Crystal	Space group	Case	Functional	Result
As2Te2Se	#11	-	PBEsol	lowest zone-center optical phonon frequency (negative if imaginary) 27.04 cm⁻¹
Cd2MgSTe2	#156	-	MS-PBEl	heat of formation -0.62 eV atom⁻¹
Ba2AuP (barium gold phosphide)	#160	-	PBEsol	Hill-averaged shear modulus GH 13.84 GPa; aggregate Young's modulus Y (VRH) 35.87 GPa; stiffness matrix element C11 46.36 GPa; stiffness matrix element C12 22.46 GPa; stiffness matrix element C13 19.89 GPa
ST12 Ge	-	biaxially strained by +1.5% in the (001) plane	PBEsol	E(ε) − E(0) 4.342 meV atom⁻¹; ⟨σ∥⟩ (tension positive) 2.212 GPa
MgScCu2 intermetallic	#123	-	PBEsol	⟨ρλ⟩ (orientational average) 9.220 10⁻¹⁶ Ω m²; ρ0λ within the basal plane 10.17 10⁻¹⁶ Ω m²; c-axis resistivity scaling figure of merit (ρ0λ) 7.769 10⁻¹⁶ Ω m²; Voigt-Reuss-Hill Poisson ratio ν_VRH 0.288; aggregate compressional wave velocity VP 5.105 km s⁻¹; transverse acoustic velocity vT in polycrystalline form 2.788 km s⁻¹
RbBaSrO6Br	R3m	-	r2SCAN+D3(BJ)	total (electronic + ionic) dielectric constant 9.5
ZnInGaSe2STe	P1	-	PET-MAD-S 1.6 (machine-learned potential)	volume 26.9 Å^3/atom
ScAgIn2	Fm-3m	-	SevenNet-l3i5 (machine-learned potential)	volume 21.6 Å^3/atom
Fr2MoAgCl6 (francium molybdenum silver chloride)	#225	cell parameters taken from Fr2MoAgBr6	PBEsol+SOC	total magnetic moment per atom 0.30 μ_B/atom
HgZn4Se4Te	Imm2	-	PET-OMAD-S+D3(BJ) (machine-learned potential)	volume 23.8 Å^3/atom
NbNi5 intermetallic	#216	at a pressure of 6 GPa	WC	near-Fermi-level density of states (DOS, window half-width ≈ 0.2 eV) 0.746 states/eV per atom
PtZn2Al	P63/mmc	-	PBEsol	stiffness matrix element C33 189.1 GPa; stiffness matrix element C44 39.24 GPa; Voigt-Reuss-Hill Poisson ratio ν_VRH 0.343; aggregate compressional wave velocity VP 4.574 km s⁻¹; transverse acoustic velocity vT in polycrystalline form 2.237 km s⁻¹; ΘD (elastic) 301.5 K